We ran r2SCAN-D4//ωB97X-D3(BJ) on the gas-phase electron-impact dissociative ionization Ti(GeH3)Cl3 + e⁻ → GeH3⁺ + TiCl3 + 2e⁻ (remark: not checked against measurements) and found that its thermochemical threshold energy at 0 K is 9.90 eV.
When palladium interstitial in amorphous Ta2N (inserted into the largest voids, then relaxed, average over sites) is calculated with DFT-r2SCAN (remark: a learned potential made the glass), the Bader charge of Pd (at rest) is -1.11 e, the Bader volume of Pd (at rest) is 18.8 Å³, the magnetic moment of Pd (at rest) is 0.0 μB and the distance from Pd to its nearest atom (at rest) is 2.54 Å.
When the gas-phase dissociative electron attachment e⁻ + Ta(NtBu)(NEt2) → Ta(NEt2)⁻ + NtBu is calculated with B2GP-PLYP-D3(BJ)//ωB97X-D3(BJ) (remark: not checked against measurements), the thermochemical threshold energy at 0 K is 6.24 eV.
When the dissociation step *MoO2(C2H5)F → *MoO2F + *C2H5 on the (110) facet of Mo is calculated with RPBE//rev-vdW-DF2, the activation barrier from the adsorbed reactant is 0.40 eV.
We ran optB88-vdW//rev-vdW-DF2 on the splitting of the cyclic adsorbate CH(O)CHCHCHCHCH into adsorbed C6H6 and one oxygen adatom on the (211) face of rhodium (remark: not checked against measurements) and found that its reaction energy (each species adsorbed separately) is -1.14 eV.
We ran r2SCAN-D4//ωB97X-D3(BJ) on the gas-phase dissociative ionization e⁻ + C5Me5 → C10H14⁺ (SMILES C=C1C(C)=C(C)C(C)=C1C) + H + 2 e⁻ (parent molecule: pentamethylcyclopentadienyl radical) (remark: not checked against measurements) and found that its thermochemical threshold energy at 0 K is 9.11 eV.
When surface-bound SiBr4 on (10-11)-oriented hexagonal MoSi2 with silicon termination is calculated with r2SCAN+rVV10//rev-vdW-DF2 (remark: the same calculation in rev-vdW-DF2 missed its lab check on binding energies), the harmonic free energy of adsorption at 10 Pa (200 °C) is 0.73 eV, the harmonic free energy of adsorption at 10 Pa (300 °C) is 0.98 eV and the harmonic free energy of adsorption at 10 Pa (400 °C) is 1.23 eV.
We ran HSE06 ΔSCF on r2SCAN geometries on a hydroxyl's O at interstitial H (charge -1; with two electrons trapped on metals) in amorphous indium gallium zinc oxide with an atomic ratio of In:Ga:Zn = 1:4:1 (remark: a learned potential made the glass; without the cell's charged background, about 0.2 eV higher per unit of positive charge; some sites may ionize in a larger cell; some sites include a lasting rearrangement of the glass; most sites are probably less stable than at charge +1) and found that its core-level O 1s binding-energy shift (relative to its element's mean in the defect-free film, mean over 8 sites) is 0.95 eV, its core-level O 1s binding-energy shift (relative to its element's mean in the defect-free film, lowest of 8 sites) is -0.10 eV and its core-level O 1s binding-energy shift (relative to its element's mean in the defect-free film, highest of 8 sites) is 1.41 eV.
We ran ωB97M-V//ωB97X-D3(BJ) on the gas-phase dissociative electron attachment e⁻ + WOCl4(PMe3) → WCl4(PMe3) + O⁻ (remark: not checked against measurements) and found that its thermochemical threshold energy at 0 K is 3.78 eV.
When the reaction Ta(N(CH3)2)4(NH2)* + H* → Ta(N(CH3)2)3(NH2)* + HN(CH3)2* on N-terminated ε-TaN(10-11) is calculated with rev-vdW-DF2 (remark: this method missed its lab check; a much lower path may exist), the activation barrier from the separately adsorbed reactants is 2.84 eV.
When Ta on In's site in zinc-blende InAs (F-43m) (with the pure elements as reservoirs) is calculated with rev-vdW-DF2 with HSE06 band edges (remark: not checked against measurements), the formation energy with Fermi level in mid gap is 1.20 eV and the most stable charge with Fermi level in mid gap is 2 e.
We ran r2SCAN ΔSCF on r2SCAN+rVV10 geometries on a C atom (in CH3; bonded to 3 H, and to 3 W of the surface; one of 2 alike) of reacted HfCp2Me2 (split into C10H10Hf (on W) and 2 × CH3 (on W)) on adsorbate-free W (110) facet (θ = 0.88 nm⁻²) (remark: not checked against measurements; other products may be lower) and found that its core-level C 1s binding-energy shift (relative to C bonded to 3 H and Hf in gaseous HfCp2Me2, after adding the adsorbate-free surface's work function) is 0.86 eV, its initial-state part of the C 1s shift (relative to C bonded to 3 H and Hf in gaseous HfCp2Me2, after adding the adsorbate-free surface's work function) is 3.78 eV and its final-state (screening) part of the C 1s shift (relative to C bonded to 3 H and Hf in gaseous HfCp2Me2, after adding the adsorbate-free surface's work function) is -2.92 eV.